Simulation summary

Compound	Space group	Case	Functional	Result
NH₄Cd₂F₅	P2₁/m, No. 11	fluorine vacancy (V_F)	the study of a defect in DD-RSH-CAM (with r2SCAN+rVV10's lattice and size correction)	E_A − E_VBM of the defect (DD-RSH-CAM) 8.03 eV
Cu₇GaAl₆O₁₄	R3̄, No. 148	nitrogen-for-oxygen substitution (N_O)	the study of a defect in DD-RSH-CAM (with r2SCAN's lattice and size correction)	E_A − E_VBM of the defect (DD-RSH-CAM) 1.81 eV; depth of the deepest CTL from the closest band edge (DD-RSH-CAM functional) 1.81 eV
LiTeO₂Br	P2₁/m, No. 11	hydrogen at an interstitial site (Hᵢ)	the study of a defect in DD-RSH-CAM (on r2SCAN+rVV10's structures)	E_A − E_VBM of the defect (DD-RSH-CAM) 2.77 eV; depth of the deepest CTL from the closest band edge (DD-RSH-CAM functional) 1.52 eV; E_C − E_D of interstitial hydrogen (DD-RSH-CAM) 1.52 eV
ordered Cd₀.₇₅Zn₀.₂₅Te	P4̄3m, No. 215	hydrogen at an interstitial site (Hᵢ)	the study of a defect in DD-RSH-CAM (with r2SCAN+rVV10's lattice and size correction)	E_A − E_VBM of the defect (DD-RSH-CAM) 1.35 eV; depth of the deepest CTL from the closest band edge (DD-RSH-CAM functional) 0.77 eV; E_C − E_D of interstitial hydrogen (DD-RSH-CAM) 0.77 eV; formation energy of interstitial H⁺ with the Fermi level at the valence band maximum (DD-RSH-CAM, H₂ gas reference) 0.98 eV
LiBeB₅As	C2/m, No. 12	germanium-for-arsenic substitution (Ge_As)	the study of a defect in DD-RSH-CAM (with r2SCAN+rVV10's lattice and size correction)	E_A − E_VBM of the defect (DD-RSH-CAM) 0.74 eV; depth of the deepest CTL from the closest band edge (DD-RSH-CAM functional) 0.74 eV